First-principles data

Formula	Space group	Case	Theory	Remark	Result
SrN	C2/m	-	optB88-vdW	doubtful: it includes the strain energy of another functional's geometry	enthalpy of formation -1.0 eV atom⁻¹
tetragonal MgAg2TiS4	I-4, No. 82	-	DFT (LDA)	doubtful: it includes the strain energy of another functional's geometry	enthalpy of formation -0.9 eV atom⁻¹
In3PSb2	P-3m1	neutral P-on-Sb antisite, 24-atom cell	DFT (r2SCAN)	-	mean radial shift ⟨Δr⟩ of the defect's first neighbours (negative if inward) -0.251 Å; maximum atomic displacement in the host lattice 0.284 Å
rhombohedral Al6C3N2	R-3m, No. 166	Ir at the Al position (next to 1 N), 1 of 24 replaced	vdW-DF-cx	doubtful: the moment doesn't fit the electron count, so bands are partly filled on this k-mesh	total spin magnetic moment of the cell 0.639 Bohr magnetons; largest local spin magnetic moment μ_spin 0.243 Bohr magnetons
ilmenite-type ZnGeO3	R-3	Co substituting for Zn, 25% Co	PBEsol+SOC	-	total spin magnetic moment of the cell 2.996 Bohr magnetons; largest local spin magnetic moment μ_spin 2.564 Bohr magnetons; maximum magnitude of the site-projected orbital moment 0.151 Bohr magnetons
HfSnSSe3	-	neutral Se vacancy defect (site 2 of 3) in a sheet, 24-site supercell	HISS	doubtful	EA 4.8 eV
orthorhombic Ni3PtAg5	Imm2, No. 44	-	SevenNet-l3i5 (machine-learned potential)	-	V/N 16 A^3/atom
monoclinic SrMg2Zn2O5	C2/m, No. 12	-	hybrid DFT (HSE06)	-	computed band gap 3.7 eV
monoclinic NiGa2Al	P21/m, No. 11	neutral Al on the Ni site, 24-site supercell	DFT (r2SCAN)	-	electronic density of states near the Fermi level (within about 0.4 eV) 0.297 states/eV per atom
orthorhombic TiGe	Cmcm, No. 63	(001) facet, 12.8 Å thick	hybrid DFT (HSE06)	-	computed band gap 0.0 eV
trigonal YTlGeBr6	P312, No. 149	-	PET-OMat-S (machine-learned potential)	-	lowest zone-center optical phonon frequency (negative if imaginary) 22.46 cm⁻¹
Ti4Fe5Al	P4/mmm	(110) surface, 6.2 Å film	DFT (r2SCAN)	doubtful	work function φ 4.5 eV
FeSi-type PdAl	-	Ge at the Al position, 1 of 16 replaced	hybrid DFT (HSE06)	doubtful: it includes the strain energy of another functional's geometry	substitution energy E_sub 0.8 eV
orthorhombic Ca3CrN3	Cmcm, No. 63	-	DFT-PBEsol	doubtful: differences from other cells or methods may come from unequal k-meshes, smearings or other settings	largest local spin magnetic moment μ_spin 0.512 Bohr magnetons
orthorhombic HfFe6Ga6	Immm, No. 71	neutral Ga vacancy defect (site 2 of 3), 26-site supercell	PBEsol+DMFT	-	largest lasting magnetic moment of any d shell in the paramagnetic regime 1.690 Bohr magnetons; instantaneous d-shell moment (maximum over sites) 2.285 Bohr magnetons
Au3InAl	P21/m	-	DFT (r2SCAN)	-	a-axis lattice constant 5.438 Å; lattice parameter b 4.321 Å; lattice constant c 8.085 Å; density ρ 12.81 g/cc; average nearest-neighbor distance ⟨d_NN⟩ 2.676 Å; lattice parameter β (conventional cell) 91.53 °
Ti2V4W3	P-3m1	-	DFT (r2SCAN)	-	a-axis lattice constant 4.370 Å; lattice constant c 8.047 Å; density ρ 10.62 g/cc; average nearest-neighbor distance ⟨d_NN⟩ 2.650 Å; closest atom–atom distance 2.643 Å
trigonal Ir2In3	P-3m1, No. 164	(0001) facet, 5.5 Å thick	WC	doubtful: it includes the strain energy of another functional's geometry	surface energy σ 1.2 J/m²
monoclinic Co3CuAl4	P2/m, No. 10	Pt at the Cu position, 1 of 4 replaced	MS-PBEl	doubtful: it includes the strain energy of another functional's geometry	substitution energy E_sub -1.4 eV
monoclinic NbV6Mo2	C2/m, No. 12	(001) facet, 8.7 Å thick	r²SCAN+D3(BJ)-ATM+SOC	-	surface energy σ 3.2 J/m²
monoclinic Nb4Pd4SiGe3	Pm, No. 6	-	PET-OMat-S (machine-learned potential)	-	transverse sound velocity v_t of the polycrystalline aggregate 2.804 km/s; Θ_D (elastic) 371.5 K
tetragonal AgCuSn	I4/mmm, No. 139	(100) facet, 4.1 Å thick	BEEF-vdW	doubtful: it includes the strain energy of another functional's geometry	surface energy σ 0.6 J/m²
TaVSi	P-62m	neutral Si-on-V antisite, 27-atom cell, from the pure elements	MACE-MPA-0 (machine-learned potential)	-	E_form 1.1 eV
Hg2ZnCd7S4Se6	Cm	-	PET-OMAD-S (machine-learned potential)	-	transverse sound velocity v_t of the polycrystalline aggregate 1.655 km/s; Θ_D (elastic) 186.8 K